compound; case; functional; result
P substitution for Ni at the Σ11 (113)[1-10] symmetric tilt GB in fluorite NiSi2; site of lowest segregation energy, one solute atom per 0.72 nm²; r2SCAN meta-GGA; "shortest P-Si distance from the solute 2.29 Å; P solute charge from Bader analysis -1.64 e; Voronoi volume of the P solute 14.9 Å^3"
substitutional P on Ni sites at the (011) twin boundary of MnP-type NiSi; site of lowest segregation energy, one solute atom per 0.66 nm²; r2SCAN meta-GGA; "shortest P-Si distance from the solute 2.26 Å; shortest P-Ni distance from the solute 2.37 Å; P solute charge from Bader analysis -1.47 e; Voronoi volume of the P solute 12.5 Å^3"
C11b MoSi2 with P substituted on Si sites at the (112)[1-10] symmetric tilt grain boundary; site of lowest segregation energy, one solute atom per 0.82 nm²; r2SCAN meta-GGA; "shortest P-Si distance from the solute 2.27 Å; shortest P-Mo distance from the solute 2.39 Å; P solute charge from Bader analysis -1.01 e; Voronoi volume of the P solute 15.8 Å^3"
P substituting for Ti at the (131) twin boundary in C54 TiSi2; most stable site, one solute atom per 0.73 nm², with a the shortest axis and c the longest; r2SCAN meta-GGA; "shortest P-Si distance from the solute 2.43 Å; shortest P-Ti distance from the solute 2.46 Å; P solute charge from Bader analysis -1.15 e; Voronoi volume of the P solute 13.7 Å^3"